Calculated properties

Calculations on hexagonal MgMn3Fe3P4 (P-6m2) with r2SCAN + spin-orbit coupling yield a magnetic anisotropy constant of 0.93 MJ/m³ and a magnetic anisotropy energy of 0.14 meV per magnetic atom. Calculations on monoclinic AuNpO2(TeO3)2 (C2/m) with r2SCAN+rVV10 yield an energy of formation of -1.48 eV per atom. Calculations on tetragonal Ta2NiRh (I4/mmm) with DFT (r2SCAN) yield a field gradient Vzz (Ta) of -1.87 ×10²¹ V/m², a field gradient's asymmetry (Ta) of 0.00, a quadrupole coupling size (Ta) of 144 MHz, a highest NQR line (Ta) of 30.8 MHz, a field gradient Vzz (Ni) of -1.48 ×10²¹ V/m² and a field gradient's asymmetry (Ni) of 0.00. Calculations on hexagonal Ta2MnAl3 (P6_3/mmc) with DFT (r2SCAN) yield a sizes of spin moments (with spin-orbit coupling, Mn) of 2.96 μB. With r2SCAN+rVV10 shifted to the HSE06 gap, we obtain for GaTeBr (Cmc21) an onset of direct absorption at 1 per μm of 3.03 eV, a calculated onset above band gap of 0.11 eV, an onset of direct absorption at 10 per μm of 3.37 eV, a direct absorption at 589 nm of 0.00 per μm and an efficiency of an ideal solar cell 0.5 μm thick by direct absorption of 4.0 %. Calculations on Sn-119 Moessbauer spectrometry of monoclinic Ag2In4Sn (Cm) with DFT (r2SCAN) yield a mean isomer shift against CaSnO3 or SnO2 of 2.46 mm/s. With r2SCAN+U shifted to the HSE06 gap, we obtain for Na3MnF6 (P21/c) an onset of direct absorption at 1 per μm of 5.47 eV, a calculated onset above band gap of 1.87 eV, an onset of direct absorption at 10 per μm of 7.03 eV, a direct absorption at 589 nm of 0.00 per μm and an efficiency of an ideal solar cell 0.5 μm thick by direct absorption of 0.2 %. With hybrid DFT (HSE06), we obtain for monoclinic Rb2CdBr4 (P2_1/m) a calculated least direct gap of 4.36 eV and a calculated band gap with spin-orbit coupling of 4.29 eV. Calculations on Ba2(BO3)I (P-3m1) with DFT (r2SCAN) yield a field gradient Vzz (B) of 2.67 ×10²¹ V/m², a field gradient's asymmetry (B) of 0.00, a quadrupole coupling size (B) of 2.62 MHz, a highest NQR line (B) of 1.31 MHz, a field gradient Vzz (O) of -4.75 ×10²¹ V/m² and a field gradient's asymmetry (O) of 0.97. Calculations on trigonal LiBaIrF6 (P312) with DFT (r2SCAN) yield an energy above hull of 72 meV/atom, a cohesive energy of 4.58 eV/atom, a density of 5.37 g/cm³ and a formation energy with spin-orbit coupling of -2.814 eV/atom. Calculations on Ag2CuHgCl6 (P1) with r2SCAN+rVV10 shifted to the HSE06 gap yield a refractive index at long wavelengths of 2.11, an electronic permittivity of 4.43, a refractive index at 589 nm of 2.48, a birefringence at long wavelengths of 0.228, a birefringence at 589 nm of 0.652 and an onset of direct absorption at 1 per μm of 2.16 eV. With DFT (r2SCAN), we obtain for monoclinic Bi2(SO4)3 (C2/c) an electrons per atom (filled shells, O 2p) of 4.9 and a band centre from the valence band top (filled shells, O 2p) of -2.84 eV. Calculations on Pd3Se2 (C2/c) with DFT (r2SCAN) yield a volume of 17.5 Å³ per atom. Calculations on K2UTe3 (C2/m) with r2SCAN+rVV10 yield a shear modulus of 14.6 GPa, a Young's modulus of 36.7 GPa, a Poisson ratio of 0.26, a density of 5.18 g/cm³, a hydrostatic bulk modulus of 25.3 GPa and a universal anisotropy index of 1.1. Calculations on monoclinic RbFeBr4 (P2_1/m) with r2SCAN+U+rVV10 yield a field gradient Vzz (Rb) of -1.15 ×10²¹ V/m², a field gradient's asymmetry (Rb) of 0.81, a quadrupole coupling size (Rb) of 3.72 MHz, a highest NQR line (Rb) of 2.05 MHz, a field gradient Vzz (Fe) of -0.49 ×10²¹ V/m² and a field gradient's asymmetry (Fe) of 0.93. Calculations on monoclinic NaNpBr5 (C2/c) with r2SCAN+rVV10 yield a nearest neighbours (Np–Br) of 2.71 Å and a nearest neighbours (Na–Br) of 2.90 Å. Calculations on tetragonal FePd2Cu (I4/mmm) with r2SCAN + spin-orbit coupling yield a magnetic anisotropy constant of -0.72 MJ/m³, a magnetic anisotropy energy of -0.24 meV per magnetic atom and a spin magnetisation of 0.85 T. With DFT (r2SCAN), we obtain for tetragonal Ti4Sn2N (I4/mmm) a bulk modulus of 124 GPa. With r2SCAN+rVV10 shifted to the HSE06 gap, we obtain for monoclinic C4H4Cl6Ga2N2 (P2_1/c) an onset of direct absorption at 1 per μm of 4.12 eV, a calculated onset above band gap of 0.07 eV, an onset of direct absorption at 10 per μm of 4.43 eV, a direct absorption at 589 nm of 0.00 per μm and an efficiency of an ideal solar cell 0.5 μm thick by direct absorption of 0.0 %. With r2SCAN+U shifted to the HSE06 gap, we obtain for TlFeSbF6 (P1) an onset of direct absorption at 1 per μm of 5.10 eV, a calculated onset above band gap of 1.38 eV, an onset of direct absorption at 10 per μm of 5.55 eV, a direct absorption at 589 nm of 0.00 per μm and an efficiency of an ideal solar cell 0.5 μm thick by direct absorption of 0.1 %. Calculations on rhombohedral SrAu6Al (R-3m) with DFT (r2SCAN) yield an interband ε2 (0.5 eV) of 88, an interband ε2 (0.75 eV) of 45, an interband ε2 (1 eV) of 24, an interband ε2 (1.25 eV) of 22, an interband ε2 (1.5 eV) of 21 and an interband ε2 (2 eV) of 21. With r2SCAN+U, we obtain for orthorhombic LiHgPu2O8 (Cmmm) an electrons per atom (filled shells, O 2p) of 4.5 and a band centre from the valence band top (filled shells, O 2p) of -2.71 eV. Calculations on monoclinic FeCo2Pt6 (C2/m) with DFT (r2SCAN) yield a plasma frequency of 4.08 eV, a rms Fermi velocity of 3.67 ×10⁵ m/s, a resistivity times mean free path of 13.3 ×10⁻¹⁶ Ω m², a lowest plasma frequency of 3.95 eV, a highest plasma frequency of 4.18 eV and a resistivity times mean free path along best axis of 12.2 ×10⁻¹⁶ Ω m². With r2SCAN+rVV10, we obtain for monoclinic C16H21BrO (P2_1) a field gradient Vzz (O) of 17.7 ×10²¹ V/m², a field gradient's asymmetry (O) of 0.65, a quadrupole coupling size (O) of 11.0 MHz, a highest NQR line (O) of 3.07 MHz, a field gradient Vzz (Br) of 71.5 ×10²¹ V/m² and a field gradient's asymmetry (Br) of 0.11.